cubic ScTiCo₄ (#216) | r2SCAN | resistivity at 300 K 42.7 μΩ cm
tetragonal BeCdZn₂S₄ (#121) | PBEsol | hole mass (harmonic mean over directions) 0.489 m_e | shear modulus (Hill average) 34.56 GPa | Young's modulus (Hill average) 90.34 GPa | elastic constant C11 111.2 GPa | elastic constant C12 64.62 GPa
fluorite-type NiSi₂, +0.75% (110) biaxial strain | LDA | density of states within about 0.2 eV of the Fermi level 0.298 states/eV per atom | mean Fermi velocity 6.723 10⁵ m/s | energy relative to the unstrained cell 1.153 meV/atom | mean in-plane stress, positive in tension 1.886 GPa
orthorhombic RbCN (#59) | r2SCAN | electron effective mass 1.18 m_e
antiperovskite Co₄N, +0.8% (001) biaxial strain | PBEsol | volume 10.0 Å³/atom
orthorhombic Hf₂NiSi₂ (#71), fixed Hf₂PdSi₂ cell | PBEsol (remark: without LO-TO splitting) | highest zone-center phonon 354 cm-1
cubic Gd₃ScO (#221) | PBEsol (remark: not the ground state; without LO-TO splitting) | highest zone-center phonon 321 cm-1
rhombohedral LiLuTe₂ (#166) | PET-MAD-S 1.6 (machine-learned potential) | shear modulus (Hill average) 22.64 GPa | Young's modulus (Hill average) 56.05 GPa | elastic constant C11 79.23 GPa | elastic constant C12 18.55 GPa | elastic constant C13 18.03 GPa | elastic constant C33 56.76 GPa
trigonal Sn₃Ge₈Si (#156) | PBEsol | volume 25.4 Å³/atom
orthorhombic SrPtBi₂ (#65) | PET-OMAD-S (machine-learned potential) | bulk modulus 47 GPa
Mg3CdO4 (P3m1), on the lattice of Mg3ZnO4 | PBEsol+D3 | theoretical smallest direct gap 1.155 eV
trigonal HfPt₄Se₉Te (#156), +1.6% (0001) biaxial strain | GFN1-xTB (tight binding) (remark: doubtful: it relaxed to a cell whose proportions differ from the given one's by over 8%) | volume 20.2 Å³/atom